Calculated properties

formula, symmetry, experiment, method, calculated energy band gap [eV]
ZrSe2, R-3m, ZrSe2 (P-3m1): band gap 1.2 eV, evGW0@PBEsol, 1.15